Computed values

Nd5Mg41 [I4/m]
functional: r²SCAN
formation enthalpy: -0.1 eV atom⁻¹